Y$_3$AlC$_3$ [Pmma], r2SCAN structure, axes b < a < c; r²SCAN + Boltzmann transport with a constant relaxation time (remark: this method missed its lab check on Hall coefficients for a constant mean free path; without dispersion, so weakly bound layers or chains may lie too far apart; the mean Hall coefficient's sign depends on the scattering that is assumed; so anisotropic that a polycrystal's value can lie far from the mean); low-field Hall coefficient R$_0$ for H ∥ a at T = 295 K: 0.504 ×10⁻¹⁰ m³/C; ordinary low-field Hall coefficient R$_H$ for B ∥ b at 295 K (negative for electrons): -4.93 ×10⁻¹⁰ m³/C; low-field ordinary Hall coeff. (295 K, B ∥ c, n-type negative): -0.070 ×10⁻¹⁰ m³/C; ordinary R$_H$ at 295 K (low-field limit, directional average, negative if electron-like): -1.50 ×10⁻¹⁰ m³/C
Pd$_5$GaAs [P4/mmm], r2SCAN structure; PBEsol + Boltzmann transport with a constant relaxation time (remark: the same calculation in r2SCAN missed its lab check on Hall coefficients for a constant mean free path); low-field Hall coefficient R$_0$ for H ∥ a at T = 295 K: 4.79 ×10⁻¹⁰ m³/C; low-field ordinary Hall coeff. (295 K, B ∥ c, n-type negative): 0.028 ×10⁻¹⁰ m³/C; ordinary R$_H$ at 295 K (low-field limit, directional average, negative if electron-like): 3.20 ×10⁻¹⁰ m³/C
LaOsSi$_3$ [I4mm], r2SCAN structure; HSE06 + Boltzmann transport with a constant relaxation time (remark: the same calculation in r2SCAN missed its lab check on Hall coefficients for a constant mean free path); low-field Hall coefficient R$_0$ for H ∥ a at T = 295 K: 1.88 ×10⁻¹⁰ m³/C; low-field ordinary Hall coeff. (295 K, B ∥ c, n-type negative): 2.78 ×10⁻¹⁰ m³/C; ordinary R$_H$ at 295 K (low-field limit, directional average, negative if electron-like): 2.18 ×10⁻¹⁰ m³/C
HfRhSn [P-62c], r2SCAN structure; HSE06 + Boltzmann transport with a constant relaxation time (remark: the same calculation in r2SCAN missed its lab check on Hall coefficients for a constant mean free path; so anisotropic that a polycrystal's value can lie far from the mean); low-field Hall coefficient R$_0$ for H ∥ a at T = 295 K: -9.07 ×10⁻¹⁰ m³/C; low-field ordinary Hall coeff. (295 K, B ∥ c, n-type negative): -15.3 ×10⁻¹⁰ m³/C; ordinary R$_H$ at 295 K (low-field limit, directional average, negative if electron-like): -11.2 ×10⁻¹⁰ m³/C
Hf2PbC [P63/mmc], r2SCAN structure; PBEsol + Boltzmann transport with a constant relaxation time (remark: the same calculation in r2SCAN missed its lab check on Hall coefficients for a constant mean free path; so anisotropic that a polycrystal's value can lie far from the mean); low-field Hall coefficient R$_0$ for H ∥ a at T = 295 K: -4.48 ×10⁻¹⁰ m³/C; low-field ordinary Hall coeff. (295 K, B ∥ c, n-type negative): -1.40 ×10⁻¹⁰ m³/C; ordinary R$_H$ at 295 K (low-field limit, directional average, negative if electron-like): -3.46 ×10⁻¹⁰ m³/C
In$_3$S$_4$ [Fd$\bar{3}$m], r2SCAN structure; r²SCAN + Boltzmann transport with a constant relaxation time (remark: this method missed its lab check on Hall coefficients for a constant mean free path); initial slope dρ_H/dB of the ordinary Hall resistivity at 295 K (negative if electron-like): -8.34 ×10⁻¹⁰ m³/C
B2 LuIr [Pm$\bar{3}$m], r2SCAN structure; HSE06 + Boltzmann transport with a constant relaxation time (remark: the same calculation in r2SCAN missed its lab check on Hall coefficients for a constant mean free path; the mean Hall coefficient's sign depends on the scattering that is assumed); initial slope dρ_H/dB of the ordinary Hall resistivity at 295 K (negative if electron-like): 8.58 ×10⁻¹⁰ m³/C
cubic BaNbO$_3$, r2SCAN structure; LAK + Boltzmann transport with a constant mean free path (remark: the same calculation in r2SCAN missed its lab check); initial slope dρ_H/dB of the ordinary Hall resistivity at 295 K (negative if electron-like): -3.23 ×10⁻¹⁰ m³/C